With transition-state theory on PBEsol with r2SCAN+rVV10's prefactor, we obtain for a lone Mn adatom on stepped Cu(111) at the B step (triangular microfacet) (remark: the same calculation in r2SCAN+rVV10 missed its lab check on barriers; the prefactor is assumed, and may be tenfold off) a rate per path of descending the step by exchange (25 °C) of 3.2e+09 s⁻¹, a rate per path of descending the step by exchange (100 °C) of 1.1e+10 s⁻¹ and a rate per path of descending the step by exchange (250 °C) of 4.7e+10 s⁻¹.